| formula | symmetry | system | method | remark | result |
|---|---|---|---|---|---|
| low-cristobalite SiO<sub>2</sub>(101) (single-silanol coverage: 4.9 nm⁻²) | - | band of the symmetric Si-C stretch of CH3 bonded to Si (mixed with the symmetric Si-O stretch of O bonded to two Si; one mode per cell) at the reacting site before the step O-SiMe3* + Sn(NMe2)4 → O-Sn(NMe2)3* + SiMe3(NMe2) (earlier: SiMe3(NMe2) binds at O-H and loses NMe2 as HNMe2), 1.6 nm² cell | rev-vdW-DF2 | such values missed their lab check in r2SCAN+rVV10; less sure, as it couples to atoms that were held | harmonic frequency ω 579 cm-1 |
| hydroxylated m-HfO<sub>2</sub>(-111) surface (OH coverage: 2.3 nm⁻² terminal, 2.3 nm⁻² bridging) | - | band of the antisymmetric Hf-O stretch of O bonded to three Hf and Mo (mixed with the Hf-O stretch of O bonded to Hf and Mo; Mo-O stretch of O bonded to three Hf and Mo; one mode per cell) at the reacting site after the step O-H* + MoO2Cl2 → O-MoO2Cl* + HCl, 1.3 nm² cell | rev-vdW-DF2 | such values missed their lab check in r2SCAN+rVV10; the product may have lower forms; less sure, as it couples to atoms that were held | harmonic frequency ω 524 cm-1 |
| adsorbate-free Rh(111) | - | band of the skeletal bend at Mo bonded to five F and three Rh (mixed with the skeletal bend at Rh bonded to F and 9 Rh; skeletal bend at Rh bonded to F, Mo and 9 Rh; the lower in wavenumber of 2 such; one mode per cell) at the reacting site after the step MoF6 → MoF5* + F*, 1.0 nm² cell | DFT (PBEsol) | such values missed their lab check in r2SCAN+rVV10; the product may have lower forms | harmonic frequency ω 274 cm-1 |
| monoclinic ZrO2 | P21/c | C on O's site next to Ca on Zr's site, charge -1, at a 3-fold site of O, C1 symmetry, local vibrational mode: the only one, mainly a stretch of O-C | PBEsol at r²SCAN's lattice | its lab check passed, but had no case like this | harmonic frequency ω 957 cm-1 |
| GaN(10-10), with one NH2 on each top Ga and one H on each top N | - | band of the scissor of NH2 bonded to Ga (one mode per cell) at the reacting site after the step N-H* + SiMe3(NMe2) → N-SiMe3* + HNMe2, 1.0 nm² cell | rev-vdW-DF2 | the product may have lower forms | harmonic frequency ω 1531 cm-1 |
| A-type lanthanum oxide | - | Zr<sub>La</sub>–O<sub>i</sub> pair, charge +2, at a 6-fold site of O, C1 symmetry, further mode above the host's phonon bands: the only one, largest on an O with 1 Zr, 3 La and 4 O as neighbours | r2SCAN meta-GGA | - | harmonic frequency ω 622 cm-1 |
| Si(100)-(2×1), with one NH2 and one H on each dimer, and every NH2 on the same side of the row | - | band of the antisymmetric C-H stretch of CH3 bonded to N (the higher in wavenumber of 2 such; 3 modes per cell) at the reacting site after the step N-H* + Hf(NEtMe)4 → N-Hf(NEtMe)3* + HNEtMe, 1.2 nm² cell | DFT (PBEsol) | the product may have lower forms | ω<sub>harm</sub> (intensity-weighted mean) 2988 cm-1 |
| adsorbate-free Ru(0001) | - | band of the antisymmetric C-H stretch of CH3 bonded to Al (2 modes per cell) at the reacting site before the step AlMe2* → AlMe* + Me* (earlier: AlMe3 monomer dissociates at its bond to Me), 1.0 nm² cell | DFT (PBEsol) | such values missed their lab check in r2SCAN+rVV10; one Me had left the Al atom beforehand, which the equation doesn't show; other bonds also changed, which the equation doesn't show | ω<sub>harm</sub> (intensity-weighted mean) 3042 cm-1 |
| (0001) face of beta-Si<sub>3</sub>N<sub>4</sub> carrying 6.0 NH<sub>2</sub> sites and 6.0 NH sites per nm² | - | band of the C-C stretch of CH2 bonded to C and Si (mixed with the C-C stretch of CH3 bonded to C; rock of CH3 bonded to C; the lower in wavenumber of 2 such; one mode per cell) at the reacting site after the step N-H* + Si(nPr)(OMe)3 → N-Si(nPr)(OMe)2* + MeOH, 1.5 nm² cell | r²SCAN+rVV10 | such values missed their lab check in r2SCAN+rVV10; the product may have lower forms | harmonic frequency ω 907 cm-1; harmonic wavenumber ν̃ of the deuterated analogue (D instead of H) 718 cm-1 |
| zinc-blende gallium arsenide | F-43m | As<sub>Ga</sub>–B<sub>Ga</sub> pair, charge 0, Cs symmetry, local vibrational mode: the highest of 3 | HSE06 at r²SCAN's lattice | - | vibrational wavenumber in the harmonic approximation using a cell with 64 sites and a single k point 563 cm-1 |
| OH-terminated α-Al<sub>2</sub>O<sub>3</sub>(0001) with 15.3 bridging OH nm⁻² | - | band of the antisymmetric Si-C stretch of CH3 bonded to Si (mixed with the Al-O stretch of OH bonded to two Al; rock of CH3 bonded to Si; 2 modes per cell) at the reacting site before the step O-SiMe3* + TiCl4 → O-TiCl3* + SiMe3Cl (earlier: SiMe3(NMe2) binds at O-H and loses NMe2 as HNMe2), 1.4 nm² cell | DFT (PBEsol) | such values missed their lab check in r2SCAN+rVV10 | ω<sub>harm</sub> (intensity-weighted mean) 644 cm-1 |
| wurtzite zinc oxide | - | Si<sub>Zn</sub>–Sn<sub>Zn</sub> pair, charge +2, Cs symmetry, local vibrational mode: the 3rd highest of 6 | RPBE at r²SCAN's lattice | its lab check passed, but had no case like this | harmonic frequency ω 815 cm-1 |
| cubic indium phosphide | F-43m | Mg<sub>In</sub>–H<sub>i</sub> pair, charge 0, C3v symmetry, local vibrational mode: the 2nd highest of 8, shared by the defect's H and Mg, 2-fold degenerate | PBEsol at r²SCAN's lattice | the cell may be too small | vibrational wavenumber in the harmonic approximation using a cell with 64 sites and a single k point 446 cm-1 |
| Ge(001)-(2×1) surface terminated with hydrogen except at the reaction site | - | band of the symmetric Ge-B stretch of BH2 bonded to two Ge (one mode per cell) at the reacting site after the step B2H6(g) → BH3* + BH3(g) (at the two atoms of one dimer (bare Ge and bare Ge)), 2.6 nm² cell | r²SCAN+rVV10 | the product may have lower forms | harmonic frequency ω 464 cm-1; harmonic wavenumber ν̃ of the deuterated analogue (D instead of H) 438 cm-1 |
| magnesium oxide | Fm-3m | Al<sub>Mg</sub>–B<sub>Mg</sub> pair, charge +1, Cs symmetry, local vibrational mode: the 2nd highest of 3 | r2SCAN meta-GGA | its lab check passed, but had no case like this | harmonic frequency ω 767 cm-1; harmonic LVM frequency for ¹⁰B instead of ¹¹B at the defect B site 789 cm-1 |
| hydroxylated (111) surface of bixbyite In<sub>2</sub>O<sub>3</sub> with a bridging OH density of 3.4 nm⁻² | - | band of the skeletal bend at Mo bonded to Cl and three O (mixed with the skeletal bend at In bonded to six O; In-O stretch of O bonded to In and Mo; 2 modes per cell) at the reacting site after the step O-H* + MoO2Cl2 → O-MoO2Cl* + HCl, 1.8 nm² cell | rev-vdW-DF2 | such values missed their lab check in r2SCAN+rVV10; the product may have lower forms | ω<sub>harm</sub> (intensity-weighted mean) 326 cm-1 |
| zinc-blende SiGe | - | B<sub>Ge</sub>–V<sub>Si</sub> pair, an ordered alloy, charge -1, C3v symmetry, local vibrational mode: the highest of 3, 2-fold degenerate | r2SCAN meta-GGA | the ground state's spin is unsure; a nearby empty level may soften the modes too much; another spin is lower in r2SCAN | harmonic frequency ω 682 cm-1; vibrational wavenumber in the harmonic approximation using a cell with 64 sites and a single k point 686 cm-1; harmonic LVM frequency for ¹⁰B instead of ¹¹B at the defect B site 709 cm-1 |